Calculated properties

aqueous [VCl2(OH)(H2O)3]⁺, octahedral, doublet; ωB97M-V/SMD//B3LYP-D4 with no outer waters; lowest Wiberg bond order from V to Cl 0.67; highest Wiberg bond order from V to Cl 0.69; Wiberg bond order from V to hydroxide 1.38; lowest Wiberg bond order from V to water 0.30; highest Wiberg bond order from V to water 0.42
amorphous SiO2 with a methylated surface, used as a model of SiOCH, having 2.8 Si-CH3 and 1.4 OH per square nanometer, 2,2,6,6-tetramethyl-3,5-heptanedione (enol) adsorbed, surface cell area 1.45 nm²; transition-state theory on r²SCAN+rVV10 (remark: not checked against measurements; one patch of a glass that a learned potential made; the slab may have a lower form); Arrhenius activation energy of molecular desorption (250 °C) 0.97 eV; log10 of the prefactor of molecular desorption in s⁻¹ (250 °C) 18.8; log10 of the rate constant of molecular desorption in s⁻¹ (150 °C) 7.3; log10 of the rate constant of molecular desorption in s⁻¹ (250 °C) 9.5; log10 of the rate constant of molecular desorption in s⁻¹ (350 °C) 11.0; log10 of the rate constant of molecular desorption in s⁻¹ (450 °C) 12.0
the reaction CHC(O)CF2O* → CHC(CF2)O* + O* on Cu(111); optB88-vdW//rev-vdW-DF2 (remark: the same calculation in rev-vdW-DF2 missed its lab check); activation barrier from the adsorbed reactant 1.50 eV
single gas-phase pair of neutral C and Tl atoms, zero of energy at infinitely separated atoms, lowest electronic state obtained; scalar-relativistic ωB97M-V (remark: not checked against measurements); interaction energy (0.5 Å apart) 792.0 eV; interaction energy (0.6 Å apart) 445.8 eV; interaction energy (0.7 Å apart) 257.5 eV
reaction AlH2(acac)* → AlH(acac)* + H* on Al/Rh-terminated RhAl(110), acac: acetylacetonate; RPBE//rev-vdW-DF2 (remark: this method puts whole depositions too far uphill); reaction energy (each species adsorbed separately) -0.03 eV
Mo(CH3C(CH2)(CH3)N)((CH3)3CN)(N(CH3)2)2 adsorbed on Mo(110); RPBE//rev-vdW-DF2 (remark: the same calculation in rev-vdW-DF2 missed its lab check; some starts fell apart, so it may be short-lived); formation energy (against Mo(s), CH4(g), NH3(g) and H2(g)) 13.10 eV
an O vacancy near the interface of HfO2 on Si(001), 0.3 Å into the amorphous HfO2 from interface 1, the upper (001) face of Si against HfO2, total charge 0, reaction: among the atoms of the O vacancy + H2, a step that breaks Si-H, Si-H and O-Hf and forms Si-H and Si-H; r2SCAN (remark: one path at one site in one model; a more direct path may be much lower; not checked against measurements); energy of the transition state relative to the neutral site alone and H2 in the gas 1.04 eV
reaction Co(iPr-dad)2* → Co(CH3CH(CH3)NCHCHNC(CH3)CH3)(iPr-dad)* + H* on Al/Co-terminated CoAl(110), iPr-dad: 1,4-diisopropyl-1,4-diazabutadiene; r²SCAN+rVV10//rev-vdW-DF2 (remark: the same calculation in rev-vdW-DF2 missed its lab check; the energy of spin polarization is rev-vdW-DF2's; the program warned about an electronic state; the slab's lower magnetic state isn't used); activation barrier from the adsorbed reactant 0.14 eV
gas-phase ion-pair formation e⁻ + OSiMe3 → Si(O)Me2⁺ + CH3⁻ + e⁻, parent molecule: trimethylsiloxyl radical; B2GP-PLYP-D3(BJ)//ωB97X-D3(BJ) (remark: not checked against measurements); thermochemical threshold energy at 0 K 10.48 eV
a-InGaZnO (In:Ga:Zn = 4:2:3), Ga atom (bonded to 4 O; 2.83 Å from the defect) at interstitial H (charge -1; as a hydroxyl; nearest metals Zn at 2.6 Å, In at 2.6 Å, In at 2.7 Å, Ga at 2.8 Å and Ga at 3.1 Å); HSE06 on r²SCAN geometries (remark: such values missed their lab check; a learned potential made the glass; it may ionize in a larger cell; metals trap two of the electrons, and in HSE06 such forms are almost never as stable as charge +1); quadrupole coupling C_Q of ⁷¹Ga 13.4 MHz
Al-substituted rutile TiO2 (16-f.u. supercell, 2 Al_Ti, 1 oxygen vacancy), lowest arrangement found, (110) film strained 50% of the way to the lattice of SnO2, space group Cm, the ideal rutile cell's axes a ≤ b, single domain at 0 K and fixed strain; PBEsol (remark: the same calculation in r2SCAN+rVV10 missed its lab check; the rutile cell can't hold a distortion that may lower it; for one orientation of the dopants; the cell is polar, so this may be a frozen ferroelectric's response; undoped rutile TiO2 comes out much too soft); mean static permittivity 116; static permittivity normal to the film 42.4; static permittivity along a 117; static permittivity along b 117; static permittivity along c 114
one Na atom on free-standing graphene with a single C vacancy under 2% biaxial tensile strain; RPBE on r²SCAN+rVV10 geometries (remark: the same calculation in r2SCAN+rVV10 missed its lab check; the saddle is unconfirmed); energy relative to the free atom (at the transition state for passing through) 3.28 eV